Formula  Functional  Remark  log10(k1/s⁻¹), forward step, T = 200 °C  log10(k1/s⁻¹), forward step, T = 300 °C  log10(k1/s⁻¹), forward step, T = 400 °C  log10(k_rev/s⁻¹) at 300 °C, per site at unit coverages
*MoOI → *MoI + *O over Mo(111)  harmonic transition-state theory on r2SCAN+rVV10//rev-vdW-DF2  the same calculation in rev-vdW-DF2 missed its lab check on barriers  2.4  4.3  5.6  6.5